Simulation summary

Q: What does PBEsol + Landauer transport give for Mn replacing Co at the Σ = 9 (221)[11̄0] symmetrical tilt grain boundary in C1 (fluorite) CoSi₂ (solute coverage of 2.36 nm⁻²) (remark: the same calculation in r2SCAN missed its lab check on pure metals' clean boundaries; a lower, rearranged form isn't counted; what a magnetic solute adds depends strongly on the functional; the functionals differ on the solute's moment; may not be converged)?
A: The spin-up areal resistance is 3.53 fΩ m² and the spin-resolved specific resistance (spin down) is 2.95 fΩ m².

Q: What does PBEsol + Landauer transport give for Co at the (114)[11̄0] Σ9 STGB of fcc Ir (substitutional solute on the Ir site, 0.8 atoms nm⁻²) (remark: the same calculation in r2SCAN missed its lab check on pure metals' clean boundaries; a lower structure may exist; what a magnetic solute adds depends strongly on the functional; the functionals differ on the solute's moment; may not be converged)?
A: The spin-up areal resistance is 1.09 fΩ m² and the spin-resolved specific resistance (spin down) is 1.09 fΩ m².

Task: estimate the r2SCAN + Landauer transport result for Ni at the (221)[11̄0] Σ9 STGB of fcc Rh (substitutional solute on the Rh site, 1.15 atoms nm⁻²) (remark: this method missed its lab check on pure metals' clean boundaries; what a magnetic solute adds depends strongly on the functional; the functionals differ on the solute's moment; may not be converged).
Answer: spin-up areal resistance 0.893 fΩ m² and spin-resolved specific resistance (spin down) 0.836 fΩ m²

Task: estimate the LDA + Landauer transport result for Co substituting for Sc at the Σ11 (113)[11̄0] symmetric tilt grain boundary of L1₂ Al₃Sc (solute coverage of 1.81 nm⁻²) (remark: the same calculation in r2SCAN missed its lab check on pure metals' clean boundaries; the functionals differ widely on the added resistance; what a magnetic solute adds depends strongly on the functional; the functionals differ on the solute's moment; may not be converged; its magnetic state is unsure).
Answer: spin-up areal resistance 3.66 fΩ m² and spin-resolved specific resistance (spin down) 3.66 fΩ m²